Calculations on the neutral V_{Co} defect in CoSb2O6 [P4_2/mnm, tetragonal] (Co-rich) with r2SCAN+U yield a change in net magnetic moment of 3 Bohr magnetons. Calculations on Sr on Ca's site in cotunnite-type CaH2 [Pnma] (in the growth that favours it most) with r2SCAN with HSE06 band edges yield a formation energy (EF = Eg/2) of 0.16 eV. With DD-RSH-CAM, we obtain for the W_{Nb} defect in LuNbO4 (lutetium niobium oxide) [P2/c, monoclinic] (remark: further charges may be stable) a donor level (+1/0) above Ev of 4.03 eV and a donor level (+1/0) below Ec of 1.99 eV. With r2SCAN with HSE06 band edges, we obtain for Ge on Zn's site in chalcopyrite ZnGeP2 [I-42d] a number of unpaired electrons (q = +2) of 0.00, a number of unpaired electrons (q = +1) of 1 and a number of unpaired electrons (q = 0) of 0.00. With r2SCAN meta-GGA, we obtain for the (111) surface of CuMnCr4Se8 (copper manganese chromium selenide) [F-43m, cubic] (Mn termination above 4 Se) a WF of 6.06 eV. With r2SCAN meta-GGA, we obtain for the (001) surface of Ba3P3N7 [P2/c] (ending in Ba over PN) a computed band gap energy at the crystal face of 2.41 eV. With r2SCAN meta-GGA, we obtain for the (331) surface of Zr-Ir compound ZrIr2 [Fd-3m, cubic] (half a plane of Ir termination above Zr) a mean in-plane tensile surface stress of 2.0 N/m. Calculations on the neutral V_{Cl} defect in Sr2BN2Cl [Pnma, orthorhombic] (Cl-rich) with r2SCAN meta-GGA yield a formation energy without structural relaxation of 4.91 eV and a change in net magnetic moment of 1 Bohr magnetons. With r2SCAN meta-GGA, we obtain for the neutral V_{As} defect in TiNiAs (titanium nickel arsenide) [Pnma, orthorhombic] (As-rich) an energy of formation of 3.09 eV. With r2SCAN with HSE06 band edges, we obtain for the C_{Sb} defect in Ti2FePtSb2 (titanium iron platinum antimonide) [I-42d, tetragonal] (in the growth that favours it most) (remark: further charges may be stable) a formation energy (EF = Eg/2) of 4.99 eV. With r2SCAN meta-GGA, we obtain for the (100) surface of SrPt3P (strontium platinum phosphide) [P4/nmm, tetragonal] (half a plane of SrPtP termination above 2 Pt) a surface formation energy of 1.01 J/m2. With HSE06 hybrid DFT, we obtain for Cd on In's site next to a vacancy of P in zinc-blende InP [F-43m] (remark: at or just beyond a band edge in HSE06) an acceptor level (0/-1) above Ev of 1.44 eV and an acceptor level (0/-1) below Ec of -0.09 eV. With r2SCAN meta-GGA, we obtain for the (10-10) surface of Ba3CrN3 (barium chromium nitride) [P6_3/m, hexagonal] (Ba termination above N) a vertical relaxation of surface barium (negative towards the centre of the slab) of -0.04 angstrom. With r2SCAN with HSE06 band edges, we obtain for the V_{Be} defect in Cd3BeS4 (cadmium beryllium sulfide) [I-42m, tetragonal] (in the growth that favours it most) (remark: further charges may be stable) a formation energy (EF = Eg/2) of 1.96 eV. With DD-RSH-CAM, we obtain for Gd replacing Ge in alpha-germanium(II) telluride [R3m] (remark: 4f levels left out) a donor level (+1/0) above Ev of 0.56 eV and a donor level (+1/0) below Ec of 0.00 eV. Calculations on the V_{O} defect in Ca2Pt3O8 (calcium platinum oxide) [R-3m, rhombohedral] (site 6c at 0 0 0.1) with r2SCAN with HSE06 band edges (remark: further charges may be stable) yield a full width at half maximum of the emission band at room temperature for hole capture at charge -1 of 0.40 eV. With r2SCAN meta-GGA, we obtain for the (110) surface of TiSnO4 (titanium tin oxide) [Cmmm, orthorhombic] (O termination above Ti, from the bulk band edges) a CBM depth below vacuum of 5.70 eV. With r2SCAN with HSE06 band edges, we obtain for the Mo_{As} defect in Zn3As2O8 [P2_1/c, monoclinic] (in the growth that favours it most) a charge-state +1 formation energy (EF at the VB maximum) of -2.20 eV and a charge-state -1 formation energy (EF at the VB maximum) of 5.13 eV. Calculations on the N_{i} defect in beta-Si3N4 [P6_3/m, hexagonal] with r2SCAN with HSE06 band edges yield a number of unpaired electrons (q = +2) of 1, a number of unpaired electrons (q = +1) of 0.00, a number of unpaired electrons (q = 0) of 1, a number of unpaired electrons (q = -1) of 0.00 and a number of unpaired electrons (q = -3) of 0.00. Calculations on the (100) surface of NaLaNiWO6 [P21/m] (ending in 2 O over O and LaNiW) with r2SCAN+U yield a surface formation energy of 1.20 J/m2. With r2SCAN with HSE06 band edges, we obtain for F on O's site in LiTaO2 [P63/mmc] (remark: further charges may be stable) a donor level (+1/0) above Ev of 1.39 eV, a donor level (+1/0) below Ec of 1.31 eV, an acceptor level (0/-1) above Ev of 1.46 eV and an acceptor level (0/-1) below Ec of 1.24 eV. With r2SCAN meta-GGA, we obtain for TiS (titanium sulfide) [P-6m2, hexagonal] a closest Ti–S contact distance of 2.48 angstrom. With r2SCAN meta-GGA, we obtain for the β-CuSe(001) surface (Se termination above Cu) a surface formation energy of 0.30 J/m2. Calculations on Na hopping between interstitial positions in hexagonal BN (1+ charge state) with HSE06 hybrid DFT (remark: this method missed its lab check) yield a diffusion barrier in the (0 0 1) plane of 0.37 eV.